Ru(0001) (clean surface), (cyclopentadienyl)trimethoxohafnium adsorbed on a full inhibitor layer of bis(dimethylamino)dimethylsilane (bound by SiMe2(NMe2)2 → SiC6H17N2* + ½ H2; 1.9 per nm²), 1.57 nm² periodic slab model / transition-state theory on r²SCAN+rVV10 (remark: not checked against measurements; with estimated vibrations) / Arrhenius activation energy of molecular desorption at 250 °C: 0.66 eV / log10 of the prefactor of molecular desorption in s⁻¹ at 250 °C: 18.3 / log10 of the molecular desorption rate constant in s⁻¹ at 150 °C: 10.4 / log10 of the molecular desorption rate constant in s⁻¹ at 250 °C: 11.9 / log10 of the molecular desorption rate constant in s⁻¹ at 350 °C: 13.0
AsLaNiO (space group P4/nmm), after r2SCAN structural relaxation / HSE06 + Boltzmann transport with a constant relaxation time (remark: the same calculation in r2SCAN missed its lab check on Hall coefficients for a constant mean free path; the mean Hall coefficient's sign depends on the scattering that is assumed; so anisotropic that a polycrystal's value can lie far from the mean; numerically unsure, as it hardly conducts in one direction) / ordinary low-field Hall coefficient R_H for B ∥ a at 295 K (negative for electrons): -2.54 ×10⁻¹⁰ m³/C / low-field ordinary R_H (295 K, H ∥ c): -1.09 ×10⁻¹⁰ m³/C / ordinary ⟨R_H⟩ (295 K, B → 0, orientation average): -2.06 ×10⁻¹⁰ m³/C
4H-SiC (P63mc) with Ga on 1.56% of the Si sites (7.6×10²⁰ cm⁻³), periodic array of neutral dopants, site beside 4 C (hexagonal), at the undoped r2SCAN lattice, site symmetry 3m, no spin-orbit coupling / HSE06 on r²SCAN geometries (remark: not checked against measurements; another form is close in energy, and other methods may prefer it) / band velocity at E_F normalised to the undoped value after correction for band folding by the dopant array: 0.97 / Bloch character of the unfolded band at the Fermi energy: 72 % / Ga contribution to the band at the Fermi level: 4.8 % / projected weight of the undoped band on the atom to be replaced, at the Fermi surface: 0.4 %
SiO2(101) surface (α-cristobalite) bearing 4.9 OH/nm² as single silanols, reaction O-Hf(MeCp)2(OMe)* + H2S → O-Hf(MeCp)2(SH)* + MeOH (co-reactant's ligand exchange; following O-H* + Hf(MeCp)2Me(OMe) → O-Hf(MeCp)2(OMe)* + CH4; the grafted Hf is bonded to one O of the surface), 1.63 nm² simulation cell / HSE06-D3(BJ)//r²SCAN+rVV10 (remark: r2SCAN+rVV10 missed its lab check on barriers; a higher saddle may lie on the way) / energy barrier measured from the adsorbed state: 1.15 eV / apparent barrier referenced to separated reactants: 0.64 eV / reverse barrier from the adsorbed products: 1.20 eV / energetic span of the reaction path, desorption included (largest rise from any state to a later one): 1.15 eV
bare (010) surface of NiSi (space group Pnma, b < a and b < c), C atom (in C3H9Si; bonded to 3 H and Si; one of 3 alike) of reacted SiMe3F (split into C3H9Si (on Si) and F (on Si)), adsorbed at a surface density of 0.89 × 10¹⁴ per cm² / r²SCAN ΔSCF on r²SCAN+rVV10 geometries (remark: not checked against measurements; the thin slab distorts; the surface is metastable, as it has a lower form; other products may be lower) / core-level C 1s binding-energy shift (relative to C bonded to 3 H and Si in gaseous SiMe3F, after adding the adsorbate-free surface's work function): -1.79 eV / initial-state part of the C 1s shift (relative to C bonded to 3 H and Si in gaseous SiMe3F, after adding the adsorbate-free surface's work function): 0.33 eV / final-state (screening) part of the C 1s shift (relative to C bonded to 3 H and Si in gaseous SiMe3F, after adding the adsorbate-free surface's work function): -2.12 eV
gaseous Ba(nacnac)2, nacnac: N,N'-dimethyl-2,4-pentanediiminato / PBE0-D3(BJ) / r_min(Ba–N), centre to ligand: 2.589 Å / longest center-to-ligand Ba-N distance: 2.664 Å / partial charge on the central Ba from IAO population analysis: 1.87 e / QTAIM charge on the central Ba: 1.58 e
isolated neutral Si–Tc atom pair, lowest-energy state found, with respect to the isolated atoms / scalar-relativistic MP2 (remark: not checked against measurements) / E_int at R = 0.5 Å: 1141.0 eV / E_int at R = 0.6 Å: 647.9 eV / E_int at R = 0.7 Å: 397.1 eV / E_int at R = 0.8 Å: 251.7 eV / E_int at R = 0.9 Å: 160.0 eV / E_int at R = 1 Å: 100.1 eV
cubic Y2O3 (space group Ia-3), F on O's site, in its lowest form at each charge / HSE06 hybrid DFT (remark: not checked against measurements) / lowest eigenvalue of the elastic dipole tensor in charge state -1, with the Fermi level at the VBM (positive for lattice expansion): 5.0 eV / intermediate principal component of the defect elastic dipole in charge state -1, Fermi energy at the valence-band maximum, positive for a defect that expands the host: 6.1 eV / largest principal value of the elastic dipole tensor in charge state -1 with the Fermi level at the VBM (positive for lattice expansion): 6.3 eV
a free-standing (001) film of 4 cation layers cut from tetragonal (P42/nmc) HfO2, indexed on a 3.6 × 3.6 × 5.2 Å cell, in-plane lattice relaxed, with areas as cut, bare / r²SCAN+rVV10 (remark: not checked against measurements; the film left that phase as it relaxed, and what it became depends on the search) / separation of cation layers 1 and 2 (layer 1 outermost, mean of the two faces): 2.434 Å / separation of cation layers 2 and 3 (layer 1 outermost, mean of the two faces): 2.750 Å
amorphous multicomponent oxide with In, Ga and Zn cations in a mole ratio of 1:4:1, O atom (neighbours Ga at 1.78 Å (which has 4 O), Ga at 1.79 Å (4 O); 2.95 Å from the defect) at an O vacancy holding one H (charge -1; as H on metal; the missing O was bonded to 3 Ga; nearest metals Ga at 1.5 Å, Ga at 1.6 Å, Ga at 2.1 Å, Ga at 2.7 Å and Ga at 3.4 Å) / LAK ΔSCF on r²SCAN geometries (remark: not checked against measurements; a learned potential made the glass; metals trap two of the electrons, and in HSE06 such forms are almost never as stable as charge +1; without the cell's charged background, about 0.2 eV higher per unit of positive charge) / ΔBE(O 1s) relative to the O mean in the defect-free film: -0.70 eV
AlN (space group P63mc), ordered alloy with C on 1 of 8 N sites, wurtzite structure, neutral Al8N7C cell of symmetry Cm, in shear on (10-10) along [-12-10], other stresses relaxed / r2SCAN meta-GGA (remark: the cell distorts with no load, and only one orientation of that was followed) / total magnetic moment per 16-atom cell at 0% shear strain: 1 μB / total magnetic moment per 16-atom cell at 1.4% shear strain: 1 μB / total magnetic moment per 16-atom cell at 3.5% shear strain: 1 μB / total magnetic moment per 16-atom cell at 7% shear strain: 1 μB / total magnetic moment per 16-atom cell at 10.5% shear strain: 1 μB / total magnetic moment per 16-atom cell at 14% shear strain: 1 μB
Pt(111) at a terrace loading of 3.7 Cl/nm², etch step *PtCl2 + *Cl → PtCl3(g) (the Pt is an adatom, and takes Cl from the terrace), in-plane supercell area: 1.07 nm2 / rev-vdW-DF2//r²SCAN+rVV10 (remark: not checked against measurements; its electronic state is in doubt) / activation energy: 0.43 eV / reverse barrier from the adsorbed products: 0.57 eV
SiO2 on Si0.75Ge0.25(110) pseudomorphic to Si, Si dangling bond (backed by three Si, a centre of the Pb family) near the interface, Si0.75Ge0.25 side of interface 1, d = 1.0 Å / r2SCAN meta-GGA (remark: one site in one model; the same calculation in HSE06 failed its lab check on Si and SiC) / Fermi level position above the Si0.75Ge0.25 VBM where the stable charge state changes between 0 and -1: 0.41 eV
amorphous ternary oxide containing indium and gallium in a mole ratio of 1 to 1, Ga atom (bonded to 4 O; 3.46 Å from the defect) at an O vacancy (charge +2; the missing O was bonded to 2 In and 1 Ga; nearest metals In at 2.2 Å, In at 2.2 Å, Ga at 2.3 Å, Ga at 3.5 Å and Ga at 3.5 Å) / r2SCAN meta-GGA (remark: not checked against measurements; a learned potential made the glass; without the cell's charged background, about 0.2 eV higher per unit of positive charge; with the core hole its sign may differ) / initial-state Ga 1s core-level binding energy shift relative to the Ga average in the defect-free film: 0.25 eV / change in the atom's initial-state Ga 1s binding energy on introducing the defect: 0.08 eV
CH2CH adsorbed on Ni-terminated δ-Ni2Si(100) (axes b < a < c) / rev-vdW-DF2 (remark: this method missed its lab check) / E_f (vs. CH4(g), H2(g)): 1.77 eV
GeSi3 (space group P-4m2), Sr on Si's site, an ordered alloy, on the 2g site with 2 Si + 2 Ge neighbours at a mean 2.38 Å / r2SCAN meta-GGA / number of singly occupied orbitals in the 0 charge state: 0.0 / number of singly occupied orbitals in the -1 charge state: 1 / number of singly occupied orbitals in the -2 charge state: 0.0 / m_loc(Sr), q = -1, PAW-sphere projection: 0.03 μB
amorphous InGaZnO4 with a low mass density of 4.75 g cm⁻³, O atom (bonded to 2 Ga and 1 Zn; 2.58 Å from the defect) at an O vacancy (charge +2; the missing O was bonded to 2 In and 1 Ga; nearest metals In at 2.2 Å, Ga at 2.3 Å, Zn at 2.8 Å and In at 3.3 Å) / r2SCAN meta-GGA (remark: not checked against measurements; a learned potential made the glass; includes a lasting rearrangement of the glass; without the cell's charged background, about 0.2 eV higher per unit of positive charge; with the core hole its sign may differ) / initial-state O 1s core-level binding energy shift relative to the O average in the defect-free film: 0.33 eV / change in the atom's initial-state O 1s binding energy on introducing the defect: 0.23 eV
As2BaCu4 (space group R-3m), after r2SCAN structural relaxation / DFT (PBEsol) / Fermi velocity averaged over the Fermi surface: 5.31 ×10⁵ m/s
product complex of the gas-phase reaction HF + Si(OH)3(Si(OH)3) → SiH(OH)3 + SiF(OH)3, singlet; second reactant: a molecular model of an oxygen vacancy, which is an Si-Si bond; surface modeled: silica / ωB97X-D3(BJ) / r(Si–F) for the bond made in the reaction: 1.59 Å / Mayer bond order for the silicon–fluorine bond established in the course of the reaction: 1.14
carbon incorporated interstitially at a Σ = 5 symmetric tilt boundary ((310) boundary plane, [001] rotation axis) in RuAl with the CsCl structure, number of solute atoms per unit GB area = 1.18 nm⁻² / r2SCAN meta-GGA / smallest distance between an carbon atom and any ruthenium atom: 1.97 Å / smallest distance between an carbon atom and any aluminum atom: 2.42 Å / Bader charge of the C solute: -0.86 e / segregation-induced normal expansion of the grain boundary, relative to the undecorated boundary: 0.06 Å
Cu(111) (clean surface), reaction [C4H10O3P]* + Ru(tmm)(CO)3 → [C4H10O3P]Ru(tmm)(CO)2* + CO (Ru(tmm)(CO)3 = tricarbonyl(trimethylenemethane)ruthenium) at a full inhibitor layer of butylphosphonic acid (bound by BuPO3H2 → PC4H10O3* + ½ H2; 5.4 per nm²), less one molecule per cell,, cell footprint 1.48 nm², gas pressure set to 10 Pa / transition-state theory on rev-vdW-DF2//r²SCAN+rVV10 (remark: not checked against measurements; from a constrained structure, not a true saddle; the products lie above the transition state; the reference layer relaxed to a lower form; the top may be a constrained point on the way into the layer; with estimated vibrations) / log10(net TOF / s⁻¹) at 150 °C, without competing reactions: -40.1 / log10(net TOF / s⁻¹) at 250 °C, without competing reactions: -32.4 / log10(net TOF / s⁻¹) at 350 °C, without competing reactions: -27.1
(Zn, Si)-codoped w-GaN with Zn on 16.7% and Si on 16.7% of cation sites, (0001) film, in-plane biaxial strain 0%, a single quasi-random Ga32Zn8Si8N48 configuration / r2SCAN meta-GGA (remark: the same calculation in HSE06 missed its lab check) / computed bandgap energy (counting any defect levels): 1.74 eV
lone gold atom on a free-standing one-layer h-BN membrane with a 21.8° pentagon/heptagon tilt grain boundary of the B-B bonded type, at the site where it settles coming from above, 96 atoms per repeat unit of the sheet / r²SCAN+rVV10 (remark: the cell has a second, opposite boundary) / absolute HOMO level on the vacuum scale, atom side: -5.02 eV / energy of the lowest unoccupied state referenced to the atom-side vacuum level: -3.69 eV
Nb (space group Im-3m), free-standing 1.24 nm diameter [111] nanowire, 19 atoms per repeat / RPBE on rescaled r²SCAN geometries (remark: functionals differ widely on its moments) / Fermi-level DOS per atom: 1.32 states/(eV atom)